Within ωB97M-V//PBE0-D3(BJ), the gas-phase reaction Co(vtms)(CO)2(NO) → Co(CO)2(NO) + SiMe3(vinyl) (vtms: vinyltrimethylsilane) (remark: this method missed its lab check; the functionals disagree widely; spin-contaminated) is found to have a bond dissociation enthalpy (BDE) at 298 K of 99.5 kJ/mol, a Gibbs free energy of reaction at 298 K and 1 bar of 41 kJ/mol, a Gibbs free energy of reaction at 500 K and 1 bar of -1 kJ/mol and a Gibbs free energy of reaction at 700 K and 1 bar of -42 kJ/mol.
Within r²SCAN-D4//PBE0-D3(BJ), the gas-phase reaction PCl2(NHtBu) → PCl2 + NHtBu (remark: not checked against measurements) is found to have a bond dissociation enthalpy (BDE) at 298 K of 296.2 kJ/mol.
Within PBE0-D3(BJ), the gas-phase reaction Hf(NMe2)3(Me-amd) → Hf(NMe2)3 + Me-amd (Me-amd: N,N'-dimethylacetamidinato) (remark: not checked against measurements) is found to have a bond dissociation enthalpy (BDE) at 298 K of 451.2 kJ/mol and a reaction entropy at a temperature of 298 K and a pressure of 1 bar of 194 J/(mol K).
the gas-phase reaction AlH2(SiMe3) → AlH2 + SiMe3 was studied in ωB97M(2)//PBE0-D3(BJ) (remark: not checked against measurements), where its bond dissociation enthalpy (BDE) at 298 K equals 286.0 kJ/mol.
Within PBE0-D3(BJ), the gas-phase reaction V(OiPr)4 → V(OiPr)3 + OiPr (remark: not checked against measurements) is found to have a bond dissociation enthalpy (BDE) at 298 K of 339.1 kJ/mol and a reaction entropy at a temperature of 298 K and a pressure of 1 bar of 220 J/(mol K).
the gas-phase reaction ZrCl4(OMe2) → ZrCl4 + Me2O was studied in PBE0-D3(BJ) (remark: not checked against measurements), where its bond dissociation enthalpy (BDE) at 298 K equals 64.7 kJ/mol and its reaction entropy at a temperature of 298 K and a pressure of 1 bar equals 148 J/(mol K).
Within ωB97M-V//PBE0-D3(BJ), the gas-phase reaction Si(OH)2 → Si(OH) + OH (remark: not checked against measurements) is found to have a bond dissociation enthalpy (BDE) at 298 K of 530.0 kJ/mol, a Gibbs free energy of reaction at 298 K and 1 bar of 485 kJ/mol, a Gibbs free energy of reaction at 500 K and 1 bar of 454 kJ/mol and a Gibbs free energy of reaction at 700 K and 1 bar of 423 kJ/mol.
Within ωB97M-V//PBE0-D3(BJ), the gas-phase reaction WCl5(NMe2) → WCl4(NMe2) + Cl is found to have a bond dissociation enthalpy (BDE) at 298 K of 197.2 kJ/mol, a Gibbs free energy of reaction at 298 K and 1 bar of 154 kJ/mol, a Gibbs free energy of reaction at 500 K and 1 bar of 125 kJ/mol and a Gibbs free energy of reaction at 700 K and 1 bar of 96 kJ/mol.
the gas-phase reaction Ru(dmbd)(CO)3 → Ru(CO)3 + dmbd (dmbd: 2,3-dimethylbutadiene) was studied in CCSD(T)//PBE0-D3(BJ) (remark: not checked against measurements), where its bond dissociation enthalpy (BDE) at 298 K equals 289.2 kJ/mol.
the gas-phase reaction TeMe(vinyl) → TeMe + vinyl was studied in ωB97M(2)//PBE0-D3(BJ) (remark: not checked against measurements; spin-orbit coupling is treated only roughly), where its bond dissociation enthalpy (BDE) at 298 K equals 265.4 kJ/mol.
Within r²SCAN-D4//PBE0-D3(BJ), the gas-phase reaction HfCl3(SMe) → HfCl3 + SMe (remark: not checked against measurements) is found to have a bond dissociation enthalpy (BDE) at 298 K of 363.9 kJ/mol.
the gas-phase reaction BiH2(NiPr2) → BiH2 + NiPr2 was studied in PBE0-D3(BJ) (remark: not checked against measurements), where its bond dissociation enthalpy (BDE) at 298 K equals 146.9 kJ/mol and its reaction entropy at a temperature of 298 K and a pressure of 1 bar equals 177 J/(mol K).
the gas-phase reaction Ti(NEtMe)(OMe)3 → Ti(NEtMe)(OMe)2 + OMe was studied in ωB97M(2)//PBE0-D3(BJ) (remark: not checked against measurements), where its bond dissociation enthalpy (BDE) at 298 K equals 400.0 kJ/mol.
the gas-phase reaction P(OH)3 → P(OH)2 + OH was studied in r²SCAN-D4//PBE0-D3(BJ) (remark: not checked against measurements), where its bond dissociation enthalpy (BDE) at 298 K equals 423.0 kJ/mol.
Within ωB97M-V//PBE0-D3(BJ) in PySCF, the gas-phase reaction TaF4(NH2) → TaF3(NH2) + F is found to have a bond dissociation enthalpy (BDE) at 298 K of 601.5 kJ/mol.
Within ωB97M(2)//PBE0-D3(BJ), the gas-phase reaction InCl3(PMe3) → InCl3 + PMe3 (remark: this method missed its lab check) is found to have a bond dissociation enthalpy (BDE) at 298 K of 142.4 kJ/mol.
the gas-phase reaction HfCl3(NEt2) → HfCl2(NEt2) + Cl was studied in ωB97M-V//PBE0-D3(BJ) (remark: not checked against measurements), where its bond dissociation enthalpy (BDE) at 298 K equals 515.9 kJ/mol, its Gibbs free energy of reaction at 298 K and 1 bar equals 474 kJ/mol, its Gibbs free energy of reaction at 500 K and 1 bar equals 445 kJ/mol and its Gibbs free energy of reaction at 700 K and 1 bar equals 415 kJ/mol.
the gas-phase reaction Zr(SH)4 → Zr(SH)3 + SH was studied in r²SCAN-D4//PBE0-D3(BJ) (remark: not checked against measurements), where its bond dissociation enthalpy (BDE) at 298 K equals 370.5 kJ/mol.
the gas-phase reaction Ti(NH2)4 → Ti(NH2)3 + NH2 was studied in ωB97M(2)//PBE0-D3(BJ) (remark: not checked against measurements), where its bond dissociation enthalpy (BDE) at 298 K equals 360.5 kJ/mol.
Within ωB97M-V//PBE0-D3(BJ), the gas-phase reaction Ti(C5Me5)(NEtMe)3 → Ti(C5Me5)(NEtMe)2 + NEtMe (remark: not checked against measurements) is found to have a bond dissociation enthalpy (BDE) at 298 K of 251.5 kJ/mol, a Gibbs free energy of reaction at 298 K and 1 bar of 180 kJ/mol, a Gibbs free energy of reaction at 500 K and 1 bar of 133 kJ/mol and a Gibbs free energy of reaction at 700 K and 1 bar of 88 kJ/mol.
Within PBE0-D3(BJ), the gas-phase reaction LiEt → Li + Et (remark: not checked against measurements) is found to have a bond dissociation enthalpy (BDE) at 298 K of 146.8 kJ/mol and a reaction entropy at a temperature of 298 K and a pressure of 1 bar of 122 J/(mol K).
Within r²SCAN-D4//PBE0-D3(BJ), the gas-phase reaction SiF3(NC4H8) → SiF3 + NC4H8 (NC4H8: pyrrolidino) (remark: not checked against measurements) is found to have a bond dissociation enthalpy (BDE) at 298 K of 399.4 kJ/mol.
Within ωB97M-V//PBE0-D3(BJ), the gas-phase reaction TaF5(AsH3) → TaF5 + AsH3 (remark: not checked against measurements) is found to have a bond dissociation enthalpy (BDE) at 298 K of 41.9 kJ/mol, a Gibbs free energy of reaction at 298 K and 1 bar of -1 kJ/mol, a Gibbs free energy of reaction at 500 K and 1 bar of -33 kJ/mol and a Gibbs free energy of reaction at 700 K and 1 bar of -63 kJ/mol.
Within r²SCAN-D4//PBE0-D3(BJ), the gas-phase reaction MoO2(tBu-amd)2 → MoO(tBu-amd)2 + O (tBu-amd: N,N'-di-tert-butylacetamidinato) (remark: not checked against measurements; the functionals disagree widely) is found to have a bond dissociation enthalpy (BDE) at 298 K of 555.0 kJ/mol.